First-principles data

According to r2SCAN+rVV10, a free-standing (111) film of 8 cation layers cut from cubic (Fm-3m) ZrO2 (bare, held to its symmetry) (remark: not checked against measurements; keeps its phase only while its symmetry is held) has a surface formation energy (mean of both faces) of 1.27 J m⁻², a ΔE vs. bulk monoclinic (P21/c) of 359.8 meV per cation, an E_rel with respect to the lowest minimum located for this film of 49 meV per cation and an absolute value of the vacuum-level discontinuity across the film of 0.00 eV.
According to LAK + Landauer transport, two hcp ruthenium(10-10) electrodes joined by 3.5 oxygen atoms per square nanometre (listed from the bottom up, close-packed rows parallel) (remark: the same calculation in r2SCAN missed its lab check on sharp joins of pure metals; an idealized interface) has an areal resistance of 0.365 fΩ m², a R̄ of 34.1 % and a Landauer conductance divided by cross-sectional area of 0.9341 ×10¹⁵ S/m².
At the r2SCAN+rVV10 level, H2S adsorbed on the clean La2O3(0001) surface of the hexagonal phase (coverage 0.83 per nm², intact) (remark: at best metastable, as a reacted form is lower in r2SCAN+rVV10) shows a sum of the net atomic Bader charges over the adsorbate of -0.04 e and an adsorption-induced vacuum level shift of 0.31 eV.
According to rev-vdW-DF2, the reaction SiCH3* + H* → CH4* + Si* on Si-terminated PtSi(011) (axes b < a < c) (remark: this method missed its lab check) has a transition-state energy relative to the separately adsorbed reactants of 2.00 eV.
At the DD-PBE0 level, interstitial oxygen in amorphous gallium zinc oxide (Ga:Zn = 5:1) (at a site where it rests at charge 0 as a peroxide ion, with O bonded to Ga at 1.94 Å, Ga at 2.27 Å, and O bonded to Ga at 1.92 Å, Zn at 2.25 Å, Ga at 2.32 Å) (remark: a learned potential made the glass; not checked against measurements, and a related check on crystals missed; one site in one model) shows an Ec − ε(0/2-) of 2.44 eV and an ε(0/2-) − Ev of 2.24 eV.
According to HSE06, V_O near the a-HfO2/a-In3GaZn2O8 interface (5.0 Å into the amorphous In3GaZn2O8 from interface 1, at a site bonded to 3 Ga + 1 Zn) (remark: one site in one model) has a net spin magnetic moment in charge state 0 of 0.00 μ_B and a minimum gallium–gallium separation across the vacancy in the 0 charge state of 2.78 Å.
According to r2SCAN, the Frank partial bounding an intrinsic stacking fault in GaSb (F-43m, No. 216) (Burgers vector 1/3⟨111⟩, line along ⟨110⟩, fault plane (111), lowest core structure found, dipole array with cores 18 Å apart) (remark: not checked against measurements) has a minimum Ga-Sb bond length at the Ga core of 2.58 Å, a maximum Ga–Sb bond length at the Ga core of 2.80 Å, a shortest Ga-Ga bond length at the Ga core of 2.47 Å and a length of the most extended gallium–gallium bond at the gallium core of 2.53 Å.
At the r2SCAN + spin-orbit coupling level, B2 ScRu (Pm-3m, No. 221) (r2SCAN structure) shows an areal ballistic conductance for transport normal to the (001) plane of 1.03 ×10¹⁵ S/m², an areal ballistic conductance for transport normal to the (110) plane of 1.15 ×10¹⁵ S/m² and an areal ballistic conductance for transport normal to the (111) plane of 1.20 ×10¹⁵ S/m².
At the r2SCAN-D4//ωB97X-D3(BJ) level, the gas-phase dissociative ionization e⁻ + HfCl(NMe2)2 → Hf(NMe2)2⁺ + Cl + 2 e⁻ (remark: not checked against measurements) shows a 0 K thermochemical limit for the reaction of 11.04 eV.
According to r2SCAN+rVV10, initially bare Pt(111), after adsorbing 1.2 H per nm² (0.80 nm² cell) (remark: from a provisional projection; r2SCAN+rVV10's magnetism here may be an artefact) has a mean ICOHP of the intact Pt–Pt back bonds before modification, for surface Pt bonded to 1 H of the added atoms of -1.08 eV and a final-state average ICOHP of the unbroken back bonds to Pt of surface Pt atoms having 1 added H neighbours of -0.98 eV.
According to r2SCAN with HSE06 band edges, the In_Hf defect in t-HfO2 (remark: the host's gap may be too narrow; the carriers probably lie mostly on the host's atoms; this method missed its lab check) has an ε(-/3-) − Ev of 5.30 eV and an Ec − ε(-/3-) of 1.06 eV.
At the B2GP-PLYP-D3(BJ)//ωB97X-D3(BJ) level, gaseous MoCl3(OMe) (name: trichloro(methoxo)molybdenum) (remark: not checked against measurements) shows a vertical IE of 8.11 eV, an adiabatic ionization potential of 7.84 eV, a vertical electron affinity EA_v of 1.26 eV, an adiabatic electron affinity (AEA) of 2.24 eV and a vertical detachment energy (VDE) of the anion of 3.08 eV.